Calculated properties

| compound | space group | experimental value | theory | result |
|---|---|---|---|---|
| Si7C | P-43m, cubic | - | r2SCAN | ρ_calc 2.50 g cm⁻³; energy relative to the most stable decomposition products 261 meV per atom; cohesive energy 4.85 eV/atom; density of states at the Fermi level 0.02 per eV per atom |
| LiTiWO4 | P4122 | - | r2SCAN+U | ρ_calc 6.38 g cm⁻³ |
| monoclinic WO2 | P21/c, monoclinic | density = 10.8 g/cm³, cohesive energy = 6.71 eV per atom (heats of formation) | r2SCAN | ρ_calc 10.77 g cm⁻³; energy relative to the most stable decomposition products 7 meV per atom; cohesive energy 6.63 eV/atom; density of states at the Fermi level 0.13 per eV per atom |
| Cd2AsP | P21/c | - | r2SCAN+rVV10 | ρ_calc 6.14 g cm⁻³; energy relative to the most stable decomposition products 29 meV per atom; cohesive energy 2.45 eV/atom |